DFT results

interstitial Cl near the interface of HfO2/SiO2 on Si(001) (model 2), 1.7 Å into the amorphous SiO2 from interface 4, the lower (001) face of Si against SiO2, bonded to 1 Si at charge +1, bonded to 1 Hf + 1 Si at charge -1 / r2SCAN (remark: one site in one model; its rebonding leaves an atom further out short of a bond; its depth differs with its charge; the same calculation in HSE06 missed its lab check) / E(0/-1) − EV, with EV of Si 0.43 eV
V_N defect in the interface region of Si3N4 on Si(111), distance to interface 1 = 2.4 Å, in a-Si3N4, Si coordination number 3 / r2SCAN (remark: one site in one model; one charge is only metastable; the same calculation in HSE06 missed its lab check) / E(+1/0) − EV, with EV of Si 2.13 eV
interstitial H near the interface of ZrO2/SiO2 on Si(001), 0.7 Å into the amorphous SiO2 from interface 2, the first interface of SiO2 with ZrO2, bonded to 1 O at charge +1, bonded to 1 Zr at charge -1 / TASK (remark: one site in one model; one charge is only metastable; the H stays a proton, with its electrons on the stack's own atoms; its depth differs with its charge; the same calculation in HSE06 missed its lab check) / E(0/-1) − EV, with EV of Si -2.11 eV
a Si vacancy near the interface of Si4O5N2 on Si(001), 0.6 Å into the Si from interface 2, at a site bonded to 2 O + 2 Si / HISS (remark: one site in one model; one charge is only metastable; includes a wider rearrangement of the stack; the carrier is trapped on other atoms nearby; the same calculation in HSE06 missed its lab check) / E(+1/0) − EV, with EV of Si -0.16 eV